Calculated properties

[ωB97M-V/SMD//B3LYP-D4] cleavage of the Si–Si bond in the Si cluster model SiH2(OH)-SiH(SiH3)2 by aqueous HF2⁻, 3 further explicit waters, etchant at 1 mol/L, associative path (remark: this method missed its lab check): gas-phase electronic contribution to ΔG‡ at 25 °C = -63.7 kJ/mol, contribution of implicit solvation to the free energy of activation at 25 °C = 47.9 kJ/mol, ZPE correction to the activation free energy at 25 °C = 10.3 kJ/mol, thermal enthalpy contribution to the Gibbs free energy of activation at 25 °C = -1.7 kJ/mol, entropic contribution (−TΔS‡) to the Gibbs free energy of activation at 25 °C = 56.9 kJ/mol
[ωB97M-V/SMD//B3LYP-D4] the aqueous cleavage of the Si-O bond of Si(CH2Cl)(OH)2-OSiH3 (a cluster model of a low-k film or a silane's monolayer) by F⁻, 3 further explicit waters, etchant at 1 mol/L, associative path (remark: this method missed its lab check): gas-phase electronic contribution to ΔG‡ at 25 °C = -115.9 kJ/mol, contribution of implicit solvation to the free energy of activation at 25 °C = 97.0 kJ/mol, ZPE correction to the activation free energy at 25 °C = 17.0 kJ/mol, thermal enthalpy contribution to the Gibbs free energy of activation at 25 °C = -6.6 kJ/mol, entropic contribution (−TΔS‡) to the Gibbs free energy of activation at 25 °C = 70.4 kJ/mol
[ωB97M-V/SMD//B3LYP-D4] Si–Si bond cleavage by aqueous OH⁻ at the (111)-like SiH-Si corner site of the H-terminated Si10 cage cluster, 3 further explicit waters, etchant at 1 mol/L, direct path with no adduct (remark: this method missed its lab check): gas-phase electronic contribution to ΔG‡ at 25 °C = -78.5 kJ/mol, contribution of implicit solvation to the free energy of activation at 25 °C = 83.1 kJ/mol, ZPE correction to the activation free energy at 25 °C = 4.1 kJ/mol, thermal enthalpy contribution to the Gibbs free energy of activation at 25 °C = -2.3 kJ/mol, entropic contribution (−TΔS‡) to the Gibbs free energy of activation at 25 °C = 60.8 kJ/mol
[ωB97M-V/SMD//B3LYP-D4] aqueous oxidation of the Si-Si bond of SiH3-SiH3 (a cluster model of silicon) by H2O2 with H3O⁺, 3 further explicit waters, etchant at 1 mol/L, its parts already together, one-step oxidation (remark: this method missed its lab check): gas-phase electronic contribution to ΔG‡ at 25 °C = 37.7 kJ/mol, contribution of implicit solvation to the free energy of activation at 25 °C = 61.1 kJ/mol, ZPE correction to the activation free energy at 25 °C = -6.7 kJ/mol, thermal enthalpy contribution to the Gibbs free energy of activation at 25 °C = 3.0 kJ/mol, entropic contribution (−TΔS‡) to the Gibbs free energy of activation at 25 °C = 39.5 kJ/mol